Simulation summary

LAK run on Ta in place of Al in the a-Al2O3 stack between TaN(001) electrodes, with an added 4.8 O/nm², 2.4 Å from the electrode's outer plane at interface 1, at a site bonded to 4 O, 8.0×10¹³ per cm² (remark: one site in one model; includes a wider rearrangement of the stack; only its sign was checked against measurements) finished: ΔΦ_B,n (> 0 when the effective work function increases) = 0.04 eV